DFT results

Li6YLuAs4 (space group C2/m), +2% biaxial strain in the (100) plane; DFT-PBEsol; V/N: 17.2 A^3/atom